Q: What does MS1 give for Cs$_2$MgBr$_4$ (I4/mmm, tetragonal)?
A: The volume is 38.2 Å³/atom.

Task: estimate the r²SCAN result for Zr2ZnIn (P4/mmm).
Answer: density of states within about 0.4 eV of the Fermi level 0.783 states/eV per atom

Task: estimate the LDA result for a (010)-oriented Pb$_3$Sn$_2$S$_2$Te$_3$ surface (Cm, monoclinic) (4.4 Å film).
Answer: electron affinity 3.81 eV

Q: What does r²SCAN give for a (001)-oriented VFe$_2$Pd$_6$ surface (Fmmm, orthorhombic) (11.5 Å film) (remark: doubtful)?
A: The mean distance to the nearest neighbour is 2.594 Å, the distance between the film's outermost nuclei is 9.764 Å and the shortest distance between two atoms is 2.554 Å.